Simulation summary

arsenopyrite (iron arsenic sulfide), -2.25% (001) biaxial strain
functional: DFT (PBEsol)
first-shell As bond distance (max.): 2.374 angstrom
strain component in the direction normal to (001): 0.917 %

Ga4ZnCdO8 (F-43m, No. 216)
functional: DFT-LDA
conduction-band effective mass: 0.21 m_e